PBEsol run on monoclinic Sn2Ge3S2Se3 (010) surface in #8, film thickness 7.9 Å finished: surface energy = 0.3 J/m2
GAM run on orthorhombic Fe6PdNi5 in #65 finished: density of states within about 0.4 eV of the Fermi level = 0.762 states/eV per atom, spin polarisation near the Fermi level = -64.24 %, largest spin moment on one atom = 2.948 μB
r2SCAN run on MoSi2-type Ti2Pd in #139, vanadium-for-titanium substitution, site fraction 1/18 finished: density of states within about 0.4 eV of the Fermi level = 0.739 states/eV per atom
rMS-RPBEl run on Ta4W, (100) film, about 7 Å thick ({210} on the underlying cubic axes), with Mo for the outermost Ta finished: density of states within about 0.2 eV of the Fermi level = 0.929 states/eV per atom
PBEsol run on tetragonal CsMg4As3 in #123, neutral V_Cs defect, 32-atom supercell, referenced to the pure elements finished: defect formation energy = 3.1 eV
HSEsol run on Bi2SSeI2 in Pm finished: mean electron mass = 0.27 m_e
HSE06 run on orthorhombic Ti2RuCoSi2 (100) surface in #31, film thickness 5.7 Å finished: work function = 4.6 eV
HSE06+D3(BJ) run on hexagonal SnZnTe2 in #186, sheet, 2 layers thick finished: calculated band gap = 0.6 eV